Relaxed structures from a DFT study of interstitial O near the interface of amorphous HfO2 on amorphous InGaZn4O7

They can include metastable forms and reference structures, such as a clean host or a free molecule. Learned potentials proposed many of the starting structures, and made any amorphous part.

A periodic cell (Ga11Hf40In11O158Zn44), relaxed in r2SCAN:
264
Lattice="11 0 0 0 11 0 0 0 26.5684" pbc="T T T"
O 4.375 8.603 0.125
O 4.125 2.22 0.295
O 10.952 7.093 0.549
O 2.914 6.482 0.645
In 1.815 2.456 0.748
O 6.798 9.012 0.864
O 9.758 9.522 0.888
Zn 7.413 7.177 1.148
Zn 0.194 10.85 1.055
O 1.399 4.383 1.368
O 6.239 5.643 1.414
Zn 2.829 8.367 1.435
Zn 6.022 1.64 1.5
O 1.82 9.942 1.613
In 8.034 10.507 1.589
O 5.106 10.905 1.576
Zn 4.428 6.063 1.923
O 10.96 1.611 1.985
Zn 10.252 7.96 2.183
Zn 3.305 10.985 2.29
O 5.502 3.197 2.439
O 7.906 1.376 2.454
Zn 5.558 9.114 2.498
O 2.677 1.812 2.563
O 8.963 4.117 2.662
Zn 6.992 4.344 2.697
Ga 9.411 2.359 2.75
O 8.506 7.277 2.787
O 4.228 7.812 2.862
Zn 1.531 5.12 3.128
O 3.53 5.392 3.566
O 0.2 6.479 3.622
O 7.071 9.902 3.562
Zn 1.035 1.867 3.702
In 3.844 3.208 3.682
O 10.316 9.156 3.923
In 9.11 5.707 4.103
O 4.046 10.572 4.104
Zn 5.862 0.208 4.383
O 1.795 3.551 4.41
O 10.061 1.885 4.511
Zn 8.274 8.69 4.457
O 7.15 4.872 4.61
Ga 3.658 7.018 4.6
O 2.24 8.341 4.593
Zn 10.216 10.938 4.715
Ga 0.461 7.924 4.759
O 5.122 2.075 4.989
O 1.311 0.275 5.105
Ga 2.767 10.011 5.216
Zn 6.463 3.354 5.491
O 8.327 7.186 5.663
O 5.109 7.38 5.681
O 10.111 4.965 5.847
Zn 1.116 4.696 5.873
Zn 9.637 3.068 6.091
Zn 6.578 6.14 6.075
O 8.947 10.388 6.088
O 2.459 6.096 6.23
O 6.064 10.852 6.381
Ga 1.228 1.352 6.633
O 0.145 7.921 6.569
Zn 4.722 1.316 6.728
O 7.843 2.419 6.731
Zn 5.414 8.981 6.721
Ga 7.751 0.501 6.932
O 0.537 3.01 6.911
O 5.404 4.5 6.865
O 3.342 9.457 6.918
In 9.515 6.572 7.317
O 2.907 1.115 7.377
Zn 10.26 9.564 7.358
Zn 3.761 5.297 7.468
Zn 2.051 7.677 7.534
O 0.121 0.324 7.7
O 7.673 5.527 7.964
O 6.385 8.349 8.334
In 6.626 3.657 8.417
O 5.274 2.02 8.479
Ga 2.707 10.465 8.471
O 7.743 0.276 8.746
Zn 0.696 3.895 8.702
O 10.728 5.57 8.722
O 9.44 8.402 8.741
O 3.532 6.905 8.83
O 1.478 9.109 8.822
O 2.66 4.156 8.869
Zn 3.365 2.364 9.19
Ga 0.271 0.942 9.437
Zn 4.67 8.369 9.436
Zn 5.783 0.553 9.615
In 6.769 6.473 9.585
O 4.234 10.261 9.599
O 2.079 0.794 9.816
O 10.719 2.619 9.804
In 7.742 9.354 9.791
O 5.386 4.903 10.022
In 10.975 8.962 10.306
Zn 8.305 1.353 10.43
O 7.398 3.119 10.402
In 3.329 5.521 10.439
O 10.137 10.907 10.398
Ga 10.313 5.923 10.452
O 6.086 8.009 10.843
O 8.46 6.134 10.86
O 4.106 2.11 11.03
O 0.566 7.122 11.054
O 6.933 10.994 11.095
Zn 5.602 3.366 11.363
O 8.972 8.884 11.494
In 3.353 10.999 11.525
Zn 8.437 4.281 11.621
O 10.434 4.561 11.713
Zn 10.78 2.635 11.764
O 1.605 9.805 11.906
O 2.307 4.608 12.058
O 3.736 6.912 12.072
Zn 2.085 7.963 12.149
O 9.097 1.609 12.304
Zn 9.436 10.636 12.263
Zn 2.756 2.678 12.373
Zn 8.322 7.398 12.524
Ga 5.19 7.966 12.558
O 4.74 9.757 12.577
Zn 6.404 10.796 12.949
O 1.033 1.816 12.95
Zn 0.573 5.456 13.059
O 5.146 4.028 13.161
O 6.575 7.054 13.402
O 3.72 0.948 13.457
O 8.173 4.112 13.538
Zn 3.476 5.117 13.622
O 1.402 7.122 13.748
Zn 1.054 10.869 13.678
O 6.536 1.632 13.785
Ga 8.269 2.28 13.868
Zn 6.479 5.118 13.947
O 9.558 6.664 13.857
O 10.22 9.974 13.899
Zn 10.749 8.115 14.333
O 7.187 9.613 14.302
O 2.948 3.215 14.363
O 10.924 4.258 14.607
Zn 4.087 10.274 14.59
Hf 4.799 2.257 14.681
O 4.537 8.22 14.703
O 2.186 9.736 14.859
Hf 1.134 2.689 14.963
O 9.307 1.529 15.191
Hf 9.258 5.245 15.297
O 3.094 5.761 15.447
Hf 2.594 7.72 15.381
Hf 8.772 10.317 15.417
Hf 6.531 7.869 15.524
O 0.971 0.864 15.613
O 7.244 5.906 15.591
O 4.763 0.701 16.018
O 5.072 3.78 16.054
O 0.658 7.911 16.136
O 8.48 8.342 16.129
O 8.149 3.755 16.194
O 7.544 0.45 16.585
O 10.278 9.965 16.676
O 1.831 3.317 16.779
Hf 1.33 10.248 16.858
O 5.366 6.576 17.008
O 5.888 9.111 17.028
O 9.77 5.997 17.068
O 2.932 8.772 17.137
Hf 8.712 2.092 17.22
Hf 3.352 4.67 17.16
Hf 6.573 4.732 17.355
Hf 10.152 7.973 17.5
Hf 5.823 0.085 17.675
O 10.217 3.5 18.04
O 1.942 0.67 18.084
Hf 4.472 7.939 18.173
O 10.114 1.008 18.287
O 7.237 2.897 18.339
O 2.955 6.267 18.385
Hf 0.889 2.281 18.455
O 4.867 4.305 18.508
O 0.491 9.248 18.633
O 7.665 5.866 18.732
O 8.791 8.668 18.945
O 4.688 9.903 18.974
O 7.433 0.304 19.058
O 5.079 1.516 19.216
O 2.275 3.82 19.167
Hf 9.555 5.113 19.154
O 0.144 6.67 19.201
Hf 9.283 10.64 19.591
O 5.566 7.41 19.846
Hf 4.14 3.268 20.095
Hf 1.759 5.643 20.117
Hf 7.62 7.647 20.242
Hf 7.173 2.035 20.336
O 0.568 1.96 20.429
O 8.63 3.642 20.409
Hf 1.078 8.859 20.457
Hf 4.343 0.017 20.569
O 2.388 10.357 20.648
O 10.901 4.648 20.743
O 2.63 7.518 20.781
O 8.938 1.162 20.889
O 8.91 6.379 20.948
O 10.809 10.365 21.032
O 3.289 1.715 21.136
O 5.874 3.492 21.081
O 3.398 4.857 21.293
O 8.291 9.54 21.294
O 6.123 0.571 21.484
Hf 10.044 2.777 21.539
Hf 4.641 7.388 21.71
Hf 1.532 0.816 21.854
O 4.741 9.449 21.851
O 10.922 7.918 22.021
O 6.704 7.936 22.138
O 1.303 5.813 22.377
Hf 10.1 5.916 22.509
Hf 6.651 9.988 22.621
O 1.377 2.978 22.705
O 5.639 5.906 22.703
O 7.699 2.55 22.756
Hf 9.902 9.9 22.889
O 10.748 1.058 23.014
Hf 6.357 4.07 22.993
O 1.41 9.686 22.982
O 10.134 3.934 23.232
Hf 2.636 4.377 23.204
O 3.576 7.506 23.419
Hf 1.527 7.624 23.424
O 4.455 3.396 23.48
O 8.178 5.51 23.485
O 8.232 10.89 23.608
O 2.528 0.868 23.672
O 8.838 8.274 23.776
Hf 7.075 7.133 24.12
O 5.648 0.769 24.383
Hf 0.245 2.504 24.527
O 10.904 6.745 24.46
O 6.118 9.017 24.476
Hf 7.658 1.536 24.627
Hf 3.959 1.825 24.813
O 2.372 5.743 24.764
O 10.677 9.779 24.826
Hf 1.773 10.403 24.925
Zn 8.95 4.251 24.956
O 7.024 3.591 25.052
O 2.136 3.106 25.17
O 9.4 2.097 25.27
O 5.591 6.238 25.299
O 2.026 8.413 25.282
Hf 3.839 7.171 25.467
O 10.762 4.222 25.725
Hf 9.856 8.112 25.653
O 3.583 10.908 25.731
O 8.191 7.016 25.923
O 0.898 0.956 26.026
O 4.469 3.449 26.135
Hf 5.496 10.201 26.085
Zn 6.028 4.618 26.364
Hf 1.042 5.607 26.361
O 7.088 0.615 26.486

A periodic cell (Ga11Hf40In11O158Zn44), relaxed in r2SCAN:
264
Lattice="11 0 0 0 11 0 0 0 26.5684" pbc="T T T"
O 1.286 0.338 0.142
O 4.371 8.623 0.221
O 10.961 7.082 0.525
O 2.966 6.477 0.735
O 6.815 8.96 0.888
O 9.76 9.444 0.877
In 1.516 2.409 0.986
Zn 7.346 7.083 1.097
O 6.212 5.506 1.314
Zn 5.884 1.784 1.405
O 1.312 4.405 1.522
In 8.04 10.521 1.528
O 5.164 10.963 1.533
Zn 2.939 8.3 1.614
Zn 0.261 10.444 1.606
Zn 4.48 5.971 2.005
O 10.89 1.491 2.122
Zn 10.163 7.802 2.161
O 1.93 9.762 2.189
Zn 3.402 0.01 2.341
O 7.826 1.428 2.31
Zn 5.619 9.117 2.513
O 2.68 1.804 2.613
O 5.42 3.224 2.583
O 8.943 4.087 2.715
Zn 6.966 4.325 2.699
Ga 9.328 2.318 2.826
O 8.428 7.206 2.787
O 4.388 7.736 2.962
Zn 1.509 5.151 3.26
O 3.488 5.391 3.645
O 0.144 6.503 3.636
O 7.13 9.952 3.559
Zn 1.01 1.834 3.817
In 3.793 3.201 3.803
O 10.308 9.183 3.879
In 9.071 5.679 4.149
O 4.126 10.521 4.14
Zn 5.911 0.225 4.416
Zn 8.255 8.665 4.437
O 1.757 3.523 4.491
O 9.982 1.858 4.578
O 7.114 4.866 4.633
Ga 3.7 7.004 4.657
Ga 0.456 7.961 4.742
O 2.266 8.286 4.669
Zn 10.177 10.918 4.772
O 1.315 0.26 5.143
O 5.105 2.039 5.056
Ga 2.787 9.99 5.2
Zn 6.431 3.345 5.506
O 8.321 7.187 5.666
O 5.093 7.34 5.806
O 10.09 4.952 5.885
Zn 1.088 4.681 5.969
Zn 6.582 6.119 6.131
O 8.938 10.363 6.14
Zn 9.609 3.062 6.158
O 2.423 6.062 6.31
O 6.079 10.831 6.416
O 0.124 7.932 6.552
Ga 1.225 1.338 6.68
Zn 4.724 1.269 6.782
O 7.819 2.413 6.772
Zn 5.409 8.982 6.768
O 5.382 4.47 6.893
O 3.345 9.479 6.93
Ga 7.753 0.493 6.974
O 0.504 2.987 6.96
In 9.507 6.583 7.334
O 2.899 1.125 7.424
Zn 10.271 9.55 7.397
Zn 3.761 5.292 7.51
Zn 2.037 7.665 7.541
O 0.111 0.313 7.73
O 7.653 5.534 7.968
In 6.615 3.646 8.435
O 6.39 8.35 8.377
O 5.272 2.002 8.517
Ga 2.695 10.452 8.489
O 10.711 5.565 8.741
O 7.752 0.272 8.784
Zn 0.678 3.887 8.751
O 9.445 8.379 8.767
O 1.463 9.093 8.824
O 2.638 4.143 8.901
O 3.526 6.907 8.862
Zn 3.355 2.355 9.207
Ga 0.255 0.932 9.468
Zn 4.665 8.364 9.473
In 6.752 6.466 9.608
O 4.22 10.253 9.619
Zn 5.772 0.54 9.653
O 2.061 0.776 9.843
O 10.685 2.604 9.825
In 7.748 9.343 9.814
O 5.366 4.897 10.027
In 10.984 8.947 10.338
Zn 8.288 1.363 10.443
O 7.387 3.127 10.418
O 10.131 10.879 10.413
In 3.307 5.518 10.456
Ga 10.295 5.927 10.47
O 8.443 6.133 10.878
O 6.067 7.992 10.879
O 4.093 2.102 11.044
O 0.566 7.104 11.082
O 6.929 10.981 11.116
Zn 5.589 3.362 11.367
O 8.961 8.863 11.514
In 3.331 10.992 11.538
Zn 8.42 4.287 11.646
O 10.417 4.563 11.729
Zn 10.762 2.642 11.782
O 1.59 9.787 11.92
O 2.28 4.602 12.065
O 3.721 6.885 12.114
Zn 2.081 7.954 12.194
O 9.083 1.609 12.306
Zn 9.408 10.633 12.258
Zn 2.743 2.68 12.38
Zn 8.294 7.392 12.556
Ga 5.171 7.955 12.589
O 4.71 9.744 12.588
O 1.022 1.821 12.952
Zn 6.373 10.787 12.956
Zn 0.559 5.465 13.073
O 5.136 4.021 13.157
O 6.547 7.029 13.431
O 3.7 0.941 13.458
O 8.166 4.116 13.561
Zn 3.481 5.139 13.594
Zn 1.041 10.865 13.684
O 6.529 1.627 13.777
O 1.382 7.129 13.79
Ga 8.26 2.284 13.872
O 9.546 6.667 13.883
O 10.204 9.976 13.886
Zn 6.465 5.091 13.986
Zn 10.737 8.128 14.342
O 7.157 9.588 14.283
O 2.939 3.216 14.377
O 10.917 4.272 14.623
Zn 4.068 10.268 14.606
Hf 4.79 2.247 14.668
O 4.509 8.219 14.724
O 2.173 9.725 14.875
Hf 1.121 2.695 14.961
O 9.309 1.535 15.184
Hf 9.267 5.26 15.339
O 3.101 5.766 15.409
Hf 2.572 7.724 15.436
Hf 8.733 10.327 15.373
Hf 6.497 7.852 15.539
O 0.969 0.859 15.579
O 7.251 5.901 15.616
O 4.743 0.701 16.013
O 5.088 3.782 16.016
O 8.459 8.351 16.118
O 8.172 3.758 16.212
O 0.636 7.953 16.168
O 7.51 0.472 16.521
O 10.232 10.008 16.634
O 1.811 3.326 16.784
Hf 1.296 10.293 16.862
O 5.352 6.586 17.011
O 5.856 9.113 17.013
Hf 3.365 4.644 17.09
O 9.8 6.032 17.117
Hf 8.702 2.073 17.217
O 2.891 8.808 17.192
Hf 6.576 4.722 17.362
Hf 10.094 8.037 17.481
Hf 5.827 0.08 17.654
O 10.22 3.527 18.037
O 1.924 0.728 18.058
Hf 4.439 7.933 18.199
O 10.137 1.048 18.285
O 7.212 2.877 18.316
O 2.932 6.245 18.263
Hf 0.885 2.333 18.487
O 4.856 4.28 18.475
O 7.653 5.825 18.72
O 0.311 9.416 18.654
O 8.722 8.676 18.915
O 7.483 0.312 18.982
O 4.734 9.886 18.979
O 5.073 1.505 19.198
O 2.284 3.827 19.193
Hf 9.533 5.119 19.159
O 0.249 6.87 19.289
Hf 9.343 10.617 19.539
O 5.599 7.41 19.837
Hf 1.817 5.7 20.049
Hf 4.151 3.259 20.07
Hf 7.172 1.997 20.303
O 8.617 3.64 20.35
Hf 7.618 7.694 20.285
Hf 1.059 8.799 20.378
O 0.603 2.037 20.494
O 2.756 7.605 20.536
O 2.365 10.353 20.474
Hf 4.325 10.996 20.54
O 10.924 4.695 20.702
O 8.95 1.118 20.839
O 8.933 6.401 20.912
O 10.843 10.369 21.045
O 3.287 1.7 21.136
O 5.861 3.432 21.09
O 3.557 5.055 21.136
O 8.298 9.514 21.276
O 6.137 0.518 21.419
Hf 9.974 2.743 21.543
Hf 4.636 7.411 21.666
Hf 1.549 0.728 21.784
O 4.654 9.465 21.902
O 10.874 8.007 22.029
O 6.655 7.984 22.162
O 1.375 6.007 22.277
Hf 10.206 5.902 22.418
O 7.815 2.545 22.638
O 5.643 5.886 22.673
Hf 6.534 10.053 22.728
Hf 9.793 9.847 22.793
O 10.846 1.224 22.918
O 1.71 9.696 22.865
Hf 6.511 4.08 22.951
O 1.799 3.406 23.057
Hf 3.042 4.832 23.137
O 10.279 3.975 23.155
O 3.474 7.209 23.349
O 8.213 5.494 23.407
Hf 1.437 7.756 23.463
O 4.598 3.5 23.635
O 8.247 10.899 23.561
O 2.409 1.008 23.673
O 8.734 8.298 23.808
Hf 7.044 7.072 24.102
O 5.705 0.628 24.198
Hf 0.505 2.613 24.441
O 10.899 6.694 24.433
O 5.967 8.885 24.512
Hf 7.717 1.542 24.629
O 10.864 9.469 24.551
Hf 4.031 1.875 24.812
O 7.103 3.596 24.947
Zn 9.072 4.226 24.876
Hf 1.836 10.451 24.856
O 9.472 2.217 25.029
O 2.479 5.623 24.959
O 5.546 6.146 25.288
O 2.172 8.455 25.253
Hf 3.855 7.194 25.52
O 0.345 0.779 25.644
Hf 9.834 8.053 25.616
O 2.255 2.722 25.672
O 10.919 4.174 25.73
O 3.677 10.972 25.655
O 8.186 6.927 25.893
Hf 5.531 10.178 26.078
O 7.247 0.419 26.31
Zn 5.851 4.398 26.258
O 5.027 2.604 26.378
Hf 1.104 5.58 26.471

A periodic cell (Ga11Hf40In11O158Zn44, charge +1, net moment 1 μB), relaxed in r2SCAN:
264
Lattice="11 0 0 0 11 0 0 0 26.5684" pbc="T T T"
Zn 10.138 0.456 0.068
O 4.296 8.634 0.212
O 10.915 7.124 0.531
O 3.025 6.33 0.654
O 9.611 9.653 0.715
In 1.438 2.485 0.838
O 6.698 8.934 0.97
Zn 7.393 7.103 1.139
O 6.239 5.537 1.302
O 5.22 0.016 1.55
Zn 5.886 1.876 1.45
O 1.256 4.457 1.474
Zn 3.069 8.073 1.623
In 7.881 10.501 1.664
O 10.698 1.681 1.823
O 1.403 9.025 1.876
Zn 4.475 5.766 2.042
O 1.614 10.332 1.973
Zn 10.24 8.147 2.13
Zn 3.47 0.15 2.248
O 7.713 1.485 2.333
O 2.569 1.836 2.49
O 5.252 3.368 2.529
Zn 5.582 9.037 2.627
Ga 9.247 2.412 2.726
O 8.856 4.173 2.668
Zn 6.894 4.358 2.731
O 8.513 7.355 2.752
O 4.374 7.631 2.986
Zn 1.428 5.133 3.227
Zn 0.89 1.81 3.633
O 7.058 9.948 3.629
O 3.399 5.364 3.661
O 0.135 6.488 3.677
In 3.672 3.184 3.805
O 10.287 9.181 3.944
O 4.043 10.49 4.019
In 9.053 5.768 4.089
Zn 5.819 0.243 4.412
O 9.965 1.872 4.442
O 1.655 3.473 4.443
Zn 8.285 8.737 4.521
O 7.088 4.899 4.628
O 2.227 8.325 4.575
Ga 3.604 6.951 4.714
Zn 10.175 10.947 4.724
Ga 0.432 7.935 4.769
O 5.046 2.048 5.006
O 1.302 0.298 5.07
Ga 2.748 10.008 5.182
Zn 6.381 3.368 5.486
O 8.288 7.203 5.671
O 10.037 4.965 5.843
O 5.041 7.342 5.799
Zn 1.029 4.693 5.906
Zn 9.57 3.071 6.069
Zn 6.549 6.141 6.123
O 8.913 10.383 6.095
O 2.401 6.078 6.26
O 6.024 10.844 6.393
Ga 1.205 1.368 6.614
O 0.119 7.927 6.578
O 7.786 2.411 6.698
Zn 4.7 1.31 6.774
Zn 5.372 8.981 6.766
Ga 7.713 0.501 6.936
O 0.455 3 6.917
O 5.341 4.464 6.874
O 3.312 9.5 6.891
In 9.475 6.574 7.324
O 2.87 1.147 7.381
Zn 10.239 9.565 7.374
Zn 3.726 5.295 7.505
Zn 1.994 7.662 7.574
O 0.114 0.317 7.678
O 7.616 5.538 7.958
In 6.584 3.661 8.426
O 6.365 8.356 8.361
O 5.247 2.017 8.506
Ga 2.674 10.477 8.462
O 7.724 0.284 8.747
Zn 0.645 3.885 8.712
O 10.695 5.573 8.724
O 9.419 8.394 8.744
O 3.492 6.91 8.845
O 1.457 9.113 8.825
O 2.609 4.156 8.882
Zn 3.327 2.37 9.205
Ga 0.24 0.936 9.421
Zn 4.643 8.368 9.463
Zn 5.759 0.547 9.631
In 6.743 6.473 9.611
O 4.203 10.262 9.59
O 2.047 0.794 9.815
O 10.673 2.605 9.806
In 7.732 9.356 9.796
O 5.346 4.904 10.016
In 10.963 8.952 10.319
Zn 8.285 1.371 10.419
O 7.375 3.134 10.404
O 10.114 10.887 10.373
In 3.287 5.521 10.451
Ga 10.295 5.925 10.46
O 8.442 6.132 10.87
O 6.056 8.004 10.865
O 4.081 2.108 11.034
O 0.565 7.112 11.057
O 6.923 10.991 11.092
Zn 5.579 3.367 11.359
O 8.956 8.873 11.498
In 3.329 10.998 11.522
Zn 8.424 4.282 11.636
O 10.423 4.561 11.719
Zn 10.779 2.637 11.766
O 1.587 9.805 11.915
O 2.288 4.6 12.075
O 3.715 6.897 12.095
Zn 2.074 7.966 12.172
Zn 9.422 10.64 12.239
O 9.09 1.612 12.285
Zn 2.749 2.677 12.396
Zn 8.302 7.395 12.543
Ga 5.168 7.959 12.579
O 4.71 9.752 12.58
Zn 6.382 10.786 12.938
O 1.02 1.835 12.973
Zn 0.567 5.457 13.066
O 5.143 4.021 13.158
O 6.55 7.032 13.416
O 3.707 0.956 13.451
O 8.182 4.115 13.559
Zn 3.488 5.137 13.603
Zn 1.047 10.882 13.688
O 6.542 1.622 13.773
O 1.387 7.131 13.771
Ga 8.272 2.282 13.852
O 9.551 6.673 13.874
O 10.212 9.986 13.874
Zn 6.481 5.092 13.973
Zn 10.744 8.135 14.319
O 7.161 9.592 14.28
O 2.955 3.223 14.399
O 10.936 4.281 14.636
Zn 4.076 10.275 14.591
Hf 4.807 2.245 14.669
O 4.517 8.217 14.712
O 2.181 9.742 14.88
Hf 1.141 2.706 14.985
O 9.312 1.532 15.173
Hf 9.282 5.27 15.336
O 3.11 5.772 15.425
Hf 2.575 7.729 15.411
Hf 8.741 10.334 15.363
Hf 6.505 7.848 15.521
O 0.976 0.873 15.611
O 7.262 5.899 15.61
O 4.762 0.694 16.01
O 5.11 3.776 16.027
O 8.467 8.35 16.107
O 8.203 3.768 16.227
O 0.639 7.956 16.151
O 7.533 0.467 16.54
O 10.238 10.012 16.63
O 1.835 3.327 16.82
Hf 1.302 10.282 16.864
O 5.367 6.561 17.013
O 5.868 9.099 17.006
Hf 3.394 4.646 17.099
O 9.813 6.028 17.126
Hf 8.736 2.071 17.205
O 2.896 8.772 17.187
Hf 6.599 4.713 17.364
Hf 10.085 8.035 17.452
Hf 5.84 0.063 17.651
O 1.934 0.696 18.092
O 10.243 3.518 18.079
Hf 4.459 7.919 18.186
O 10.145 1.036 18.302
O 7.241 2.845 18.317
O 2.968 6.218 18.32
Hf 0.905 2.31 18.516
O 4.881 4.256 18.493
O 7.675 5.8 18.741
O 0.32 9.376 18.65
O 8.743 8.651 18.919
O 7.481 0.256 19.006
O 4.724 9.875 18.966
O 5.1 1.487 19.214
Hf 9.55 5.105 19.189
O 2.3 3.787 19.255
O 0.275 6.816 19.343
Hf 9.353 10.595 19.55
O 5.627 7.416 19.834
Hf 4.183 3.231 20.084
Hf 1.841 5.664 20.085
Hf 7.187 1.962 20.282
Hf 7.647 7.687 20.298
O 8.609 3.623 20.395
Hf 1.053 8.753 20.38
O 0.601 1.995 20.526
O 2.381 10.297 20.542
Hf 4.342 10.962 20.549
O 2.747 7.567 20.61
O 10.905 4.649 20.773
O 8.958 1.099 20.852
O 8.959 6.395 20.941
O 3.306 1.663 21.147
O 5.896 3.385 21.125
O 10.862 10.336 21.054
O 3.6 5.025 21.183
O 8.331 9.501 21.289
O 6.146 0.503 21.442
Hf 9.971 2.72 21.575
Hf 4.672 7.37 21.659
Hf 1.569 0.702 21.797
O 4.676 9.435 21.903
O 10.922 7.966 22.071
O 6.681 7.981 22.178
O 1.402 5.932 22.3
Hf 10.214 5.876 22.45
O 5.735 5.864 22.647
O 7.884 2.515 22.726
Hf 6.553 10.03 22.732
Hf 9.841 9.86 22.828
O 10.861 1.17 22.971
O 1.8 3.322 22.995
Hf 6.565 4.062 22.955
O 1.635 9.686 22.97
Hf 3.036 4.752 23.152
O 10.285 3.885 23.251
O 8.277 5.493 23.432
O 3.554 7.215 23.359
Hf 1.514 7.674 23.466
O 8.252 10.892 23.553
O 2.427 0.992 23.716
O 4.663 3.487 23.656
O 8.787 8.297 23.801
Hf 7.08 7.069 24.099
O 5.718 0.576 24.26
Hf 0.602 2.525 24.437
O 10.921 6.723 24.463
O 5.97 8.857 24.547
Hf 7.704 1.494 24.662
O 10.762 9.716 24.725
Hf 4.059 1.892 24.858
Zn 9.139 4.2 24.924
O 2.408 5.711 24.864
Hf 1.849 10.429 24.908
O 7.261 3.583 24.995
O 9.539 1.851 25.328
O 5.571 6.106 25.256
O 2.148 8.429 25.273
Hf 3.893 7.163 25.496
O 2.413 2.927 25.599
Hf 9.813 8.12 25.64
O 10.949 4.084 25.738
O 3.629 0.032 25.802
O 8.169 6.997 25.907
O 0.897 0.9 25.964
Hf 5.527 10.165 26.107
O 7.279 0.333 26.326
Zn 5.955 4.412 26.26
O 5.17 2.598 26.351
Hf 1.062 5.632 26.426
